r2SCAN+SOC gives the VRu3 (10-10) surface (P63/mmc) (thickness t = 14.0 Å) a density of states within about 0.2 eV of the Fermi level of 1.220 states/eV per atom. PBEsol+D3(BJ) predicts that Cu4Zn2Sn2SeS7 (Cm) (middle pair) (remark: doubtful: it includes the strain energy of another functional's geometry) has an interaction energy of the pair (negative for attraction) of 0.021 eV. rMS-RPBEl predicts that Sn2TiS4Te2 (C2/m) has a density of states within about 0.4 eV of the Fermi level of 0.197 states/eV per atom. PBEsol gives CuAgAl2S2Te2 (P1) a bulk modulus of 65 GPa.